Calculations on molybdenum ruthenium platinum silicide (Mo3RuPt2Si3) (space group No. 156) with PBEsol (remark: doubtful: it includes the strain energy of another functional's geometry) yield a formation energy of -0.1 eV/atom. Calculations on sodium indium iodide (NaInI4) (space group No. 156) with LDA yield a formation energy of -0.9 eV/atom. With LAK, we obtain for Ba2Ag2CS (space group No. 187) (remark: doubtful: it includes the strain energy of another functional's geometry) a formation energy of -0.1 eV/atom. With PBEsol, we obtain for zirconium tantalum fluoride (ZrTaF6) (space group No. 139) a formation energy of -2.8 eV/atom. With PBEsol, we obtain for ScFeGe (space group P-62m) a formation energy of -0.6 eV/atom. Calculations on Hf3C2 (space group P63/mmc) with PBE yield a formation energy of -0.8 eV/atom. Calculations on ordered Hf0.5Ti0.5CrN2 (space group No. 10) with PBEsol yield a formation energy of -1.3 eV/atom. Calculations on Tl2PbSnI6 (space group P4/mmm) with PBEsol+D3(BJ) (remark: doubtful: it includes the strain energy of another functional's geometry) yield a formation energy of -0.8 eV/atom.